Computed values

Crystal  Space group  Case  Method  Remark  Result
O2 adsorbed on α-cristobalite SiO2(101) with 4.9 F per nm²  -  adsorbed without dissociation, 0.61/nm²  r²SCAN+rVV10  -  shortest nonbonded O···Si distance between adsorbate O and surface Si 3.35 angstrom; largest O-O bond length change, adsorbed minus free molecule 0.001 angstrom
bare InP(110)  -  etch step NF3(g) → F (on 1 In) + NF2 (on 1 P) (NF3 breaking its N-F bond), 1.47 nm² cell  transition-state theory on RPBE//r²SCAN+rVV10  not checked against measurements  log10 of the rate per empty site in s⁻¹ for gas-phase reactant at 1 Torr crossing the barrier at 25 °C -4.4; log10 of the rate per empty site in s⁻¹ for gas-phase reactant at 1 Torr crossing the barrier at 250 °C -1.5; log10 of the rate per empty site in s⁻¹ for gas-phase reactant at 1 Torr crossing the barrier at 600 °C 0.3
wurtzite GaN  P63mc  F on N's site, net spin 1 μB at charge +1 and 0 μB at charge 0  r²SCAN + one-dimensional multiphonon theory with HSE06 coupling  one charge is never the lowest (negative U); near or past the s-wave limit, so it only shows fast capture; such values missed their lab check badly, and real capture can be far faster  electron trapping cross-section at room temperature, direct multiphonon mechanism, trap charge +1 before capture 1.9e-13 cm²
InGaZnO4 (R3m) containing 3.1×10²¹ cm⁻³ of Sb_Ga defects (25% of Ga sites)  -  crystal with separate Ga and Zn layers, neutral dopants in a periodic supercell, undoped r2SCAN lattice parameters, without SOC  LAK on r²SCAN geometries  not checked against measurements; one dopant per cell can't show mixed charge states  number of delocalized host-band carriers per dopant atom 0.00
gas-phase reaction Ir(C5Me5)(C2H4)2 + H2 → IrH(C2H4)2 + C5Me5H  -  -  ωB97M-V//PBE0-D3(BJ)  not checked against measurements  molar enthalpy of reaction, Δ_rH_m, at 298 K 214.0 kJ mol⁻¹; reaction Gibbs free energy at 298 K and 1 bar 189 kJ mol⁻¹; reaction Gibbs free energy at 500 K and 1 bar 172 kJ mol⁻¹; reaction Gibbs free energy at 700 K and 1 bar 156 kJ mol⁻¹
bare RuAl(110)  -  surface Ru atom (bonded to 6 Al and 4 Ru, and to 2 I and Ti of the adsorbate; 0.4 Å above the adsorbate-free surface's top heavy atom) beside intact adsorbed TiI4, coverage 1.00 per nm²  r²SCAN ΔSCF on r²SCAN+rVV10 geometries  its lab check passed, but had no case like this; partly dissociated, with a bond stretched by over 18%; at best metastable, as a reacted form is lower  Ru 3d5/2 chemical shift referenced to the substrate's own Ru 3d5/2 line 0.39 eV; initial-state part of BE(Ru 3d5/2) − BE(substrate Ru 3d5/2) 0.54 eV; final-state component of the Ru 3d5/2 CLS (referenced to the substrate line) -0.15 eV
amorphous In-Ga-Zn oxide (In:Ga:Zn = 3:1:1)  -  O atom (neighbours Ga at 1.83 Å (which has 4 O), Zn at 2.02 Å (4 O), In at 2.22 Å (5 O), In at 2.41 Å (6 O); 3.08 Å from the defect) at an O vacancy (charge +2; the missing O was bonded to 2 In, 1 Ga and 1 Zn; nearest metals Zn at 2.1 Å, In at 2.5 Å, In at 2.5 Å, Ga at 2.7 Å and In at 3.5 Å)  r²SCAN with half a core hole  such values missed their lab check; a learned potential made the glass; includes a lasting rearrangement of the glass  O K-edge absorption onset shift relative to the same atom without the defect 0.35 eV; ΔE_centroid (O K-edge XAS, relative to the same atom without the defect) -0.21 eV
the gas-phase dissociative electron attachment e⁻ + SnClBr → SnBr⁻ + Cl  -  -  PBE0-D3(BJ)//ωB97X-D3(BJ)  not checked against measurements  0 K thermochemical limit for the reaction 2.44 eV
tetragonal (P4mm) BaTiO3(001) sandwiched between LaO-terminated LaNiO3(001) electrodes under short-circuit conditions  -  17 cation planes thick, ending in TiO2, cubic perovskite LaNiO3 strained to fit the film, abrupt single-domain model, planes counted from the interface that the polarization points away from  r²SCAN+rVV10  not checked against measurements  N(E_F) in cation plane 7 0.0046 per eV per cation; N(E_F) in cation plane 8 0.00015 per eV per cation; N(E_F) in cation plane 9 0.020 per eV per cation; N(E_F) in cation plane 10 0.00057 per eV per cation; N(E_F) in cation plane 11 0.071 per eV per cation; N(E_F) in cation plane 12 0.0017 per eV per cation
removal of one bromine atom from an isolated MnBr(CO)2 molecule to leave Mn(CO)2  -  -  r²SCAN-D4//ωB97X-D3(BJ)  not checked against measurements  bond dissociation energy at 0 K 3.26 eV
YRhSn  P-62m, #189  structure optimized with r2SCAN  HSE06  -  ρλ along the a axis at constant λ 27.2 ×10⁻¹⁶ Ω m²; (ρ₀λ)_c, constant mean free path 14.5 ×10⁻¹⁶ Ω m²; ρλ product (constant mean free path, from the direction-averaged conductivity) 21.0 ×10⁻¹⁶ Ω m²
β-Si3N4 (0001) surface with NH2 and NH densities of 6.0 and 6.0 nm⁻², respectively  -  reaction N-H* + Ti(OiPr)4 → N-Ti(OiPr)3* + iPrOH (first ligand exchange), 1.50 nm² surface cell  r²SCAN+rVV10  -  TS distance between the H and O atoms that become bonded 1.18 angstrom; TS distance between the Ti and N atoms that become bonded 2.11 angstrom; TS bond length of the N–H bond that is cleaved 1.34 angstrom; TS bond length of the Ti–O bond that is cleaved 2.19 angstrom; minimum possible magnitude of the imaginary frequency at the saddle point 1013 cm⁻¹
the gas-phase dissociative electron attachment e⁻ + mmp → CH3OCH2C(CH3)2⁻ (as loosely held pieces) + O  -  parent molecule: 1-methoxy-2-methyl-2-propoxyl radical  r²SCAN-D4//ωB97X-D3(BJ)  not checked against measurements  0 K thermochemical limit for the reaction 3.07 eV
gas-phase dissociative ionization e⁻ + TaCl4(acac) → TaCl3(acac)⁺ + Cl + 2 e⁻  -  acac: acetylacetonato  B2GP-PLYP-D3(BJ)//ωB97X-D3(BJ)  not checked against measurements  0 K thermochemical limit for the reaction 9.99 eV
adsorbed NH2 on the (111) surface of copper  -  surface cell area 0.9 nm²  r²SCAN+rVV10//rev-vdW-DF2  a forced packing, past saturation  ΔE_f per adsorbate at 14.4 nm^-2 vs. NH3(g) and H2(g), mean 0.72 eV
MgCp2 adsorbed on Ge(100)-(2×1), with one H on each dimer atom  -  adsorbed without dissociation, 0.78/nm²  RPBE-D3//r²SCAN+rVV10  not checked against measurements  adsorption energy E_ads (negative = exothermic) -0.49 eV